Task: estimate the WC result for a two-dimensional (2D) nanosheet of BiGeS4Sb.
Answer: electron affinity 5.08 eV

Task: estimate the PET-OMat-S (machine-learned potential) result for CuNiPdSn (Pmm2).
Answer: volume 14.7 Å³/atom